Computed values

[DFT-HSE06] HgZn2Rb3Cs3Te3 (Imm2) (remark: doubtful: it includes the strain energy of another functional's geometry): energy of mixing from CsRbHgTe and CsRbZnTe in the F-43m structure = 0.016 meV/atom